Crystal  Space group  Case  Theory  Remark  Isotropic ¹⁷O hyperfine coupling a [MHz]  Axial ¹⁷O hyperfine coupling b (A∥ = a + 2b) [MHz]  Quadrupole coupling eQVzz/h of ¹⁷O [MHz]  Net spin on the atom (in its Voronoi cell) [electrons]
monoclinic hafnium oxide  P2₁/c  carbon at the oxygen position paired with tantalum at the hafnium position (C_{O}–Ta_{Hf}), charge 0, spin 1/2, on the O site with 4 Hf at a mean 2.20 Å, about C1 symmetry, nucleus: O with 3 Hf at 2.14 to 2.24 Å and 1 Ta at 2.22 Å, 2.53 Å from the atom with the most spin  PBEsol on HSE06 geometries  this charge is never the stable one  -21.7  -10.5  -1.60  0.068
m-zirconia  -  chromium at the zirconium position (Cr_{Zr}), charge -2, spin 2, about C1 symmetry, nucleus: O with 1 Cr at 2.00 Å and 2 Zr at 2.00 to 2.10 Å, 2.0 Å from the atom with the most spin  PBEsol on HSE06 geometries  -  3.10  0.45  -0.86  0.029